[r²SCAN] PdH (palladium hydride) in Pbam, No. 55: D_calc = 9.56 g cm⁻³, energy relative to the most stable decomposition products = 28 meV per atom, atomization energy per atom = 3.30 eV atom⁻¹, total DOS at the Fermi energy = 0.21 per eV per atom; vs expt.: PdH (Fm-3m): cohesive energy 3.29 eV per atom
[r²SCAN+rVV10] MgSb2 in P21/c, No. 14: D_calc = 4.20 g cm⁻³, energy relative to the most stable decomposition products = 76 meV per atom, atomization energy per atom = 2.67 eV atom⁻¹
[r²SCAN] GeZr2 in I4/mcm, No. 140: D_calc = 7.05 g cm⁻³, energy relative to the most stable decomposition products = -25 meV per atom, atomization energy per atom = 5.89 eV atom⁻¹, total DOS at the Fermi energy = 0.45 per eV per atom
[HSE] CuBe6AlSe8 in F-43m: D_calc = 4.39 g cm⁻³, energy relative to the most stable decomposition products = 54 meV per atom
[r²SCAN+rVV10] SrPb4Te5 in I4/m: D_calc = 7.38 g cm⁻³, energy relative to the most stable decomposition products = 9 meV per atom, atomization energy per atom = 3.46 eV atom⁻¹
[r²SCAN+rVV10] BiScTe3 in R3m, No. 160: D_calc = 6.53 g cm⁻³, energy relative to the most stable decomposition products = 24 meV per atom, atomization energy per atom = 3.66 eV atom⁻¹
[r²SCAN] Tb3Al in Pm-3m: D_calc = 7.77 g cm⁻³, total DOS at the Fermi energy = 0.96 per eV per atom
[r²SCAN] Ag (elemental silver) in Pmna, No. 53: D_calc = 10.26 g cm⁻³, energy relative to the most stable decomposition products = 27 meV per atom, atomization energy per atom = 2.84 eV atom⁻¹, total DOS at the Fermi energy = 0.26 per eV per atom; vs expt.: Ag (Fm-3m): cohesive energy 284.9 kJ/mol (heat of sublimation); Ag (cubic, Fm-3m): density 10.49 g/cm³
[r²SCAN] Na2SnBrCl3 in Imm2: D_calc = 2.98 g cm⁻³, energy relative to the most stable decomposition products = 42 meV per atom, atomization energy per atom = 3.10 eV atom⁻¹
[r²SCAN] C3MoW3 in P63mc, No. 186: D_calc = 14.35 g cm⁻³, energy relative to the most stable decomposition products = 86 meV per atom, atomization energy per atom = 7.55 eV atom⁻¹, total DOS at the Fermi energy = 0.26 per eV per atom
[r²SCAN] BiInS4Tl2 in R-3m, No. 166: D_calc = 6.94 g cm⁻³, energy relative to the most stable decomposition products = 15 meV per atom, atomization energy per atom = 3.17 eV atom⁻¹
[r²SCAN] B3In2Se3 in P-1, No. 2: D_calc = 3.21 g cm⁻³, energy relative to the most stable decomposition products = 55 meV per atom, atomization energy per atom = 4.25 eV atom⁻¹
[r²SCAN+rVV10] Be5Se4S in I-4m2: D_calc = 3.96 g cm⁻³, energy relative to the most stable decomposition products = 9 meV per atom, atomization energy per atom = 4.32 eV atom⁻¹
[r²SCAN+U] Cu2MoO4 in P-1, No. 2: D_calc = 5.47 g cm⁻³, energy relative to the most stable decomposition products = 26 meV per atom
[r²SCAN+rVV10] AlAs4GaHgSi in P-421m, No. 113: D_calc = 5.61 g cm⁻³, energy relative to the most stable decomposition products = 25 meV per atom, atomization energy per atom = 3.35 eV atom⁻¹
[r²SCAN] CaO2 (calcium peroxide) in Cmce, No. 64: D_calc = 3.18 g cm⁻³, energy relative to the most stable decomposition products = 32 meV per atom, atomization energy per atom = 4.72 eV atom⁻¹; vs expt.: CaO2 (I4/mmm): density 3.23 g/cm³
[r²SCAN] Hf3Ir8Mg4Sc in Pm-3m, No. 221: D_calc = 14.46 g cm⁻³, energy relative to the most stable decomposition products = -8 meV per atom, atomization energy per atom = 6.32 eV atom⁻¹, total DOS at the Fermi energy = 0.24 per eV per atom
[r²SCAN+rVV10] ordered Mg0.75Cd0.25S in R-3m, No. 166: D_calc = 3.60 g cm⁻³, energy relative to the most stable decomposition products = 24 meV per atom, atomization energy per atom = 3.83 eV atom⁻¹
[r²SCAN] Cu8GeLi4Si3 in Pm-3m, No. 221: D_calc = 6.10 g cm⁻³, energy relative to the most stable decomposition products = 26 meV per atom, atomization energy per atom = 3.66 eV atom⁻¹, total DOS at the Fermi energy = 0.23 per eV per atom
[r²SCAN] BiKO6Ti2 in R3, No. 146: D_calc = 5.90 g cm⁻³, atomization energy per atom = 5.60 eV atom⁻¹; vs expt.: K0.5Bi0.5TiO3 (alloy, tetragonal, P4mm): density 5.77 g/cm³ (ceramic, 298 K, X-ray density, powder XRD Rietveld)
[r²SCAN] AgS in F-43m: D_calc = 5.15 g cm⁻³, energy relative to the most stable decomposition products = 228 meV per atom, atomization energy per atom = 2.77 eV atom⁻¹, total DOS at the Fermi energy = 0.94 per eV per atom
[r²SCAN] LiSc3Se4 in I4/mmm, No. 139: D_calc = 4.71 g cm⁻³, energy relative to the most stable decomposition products = 7 meV per atom, atomization energy per atom = 4.81 eV atom⁻¹, total DOS at the Fermi energy = 0.43 per eV per atom
[GGA-PBEsol] B4RhRu2Tc in P-6m2, No. 187: D_calc = 9.21 g cm⁻³, energy relative to the most stable decomposition products = 61 meV per atom, total DOS at the Fermi energy = 0.40 per eV per atom
[r²SCAN] Ge2O2PtRb6S6 in P-1, No. 2: D_calc = 3.74 g cm⁻³, energy relative to the most stable decomposition products = 40 meV per atom, atomization energy per atom = 3.70 eV atom⁻¹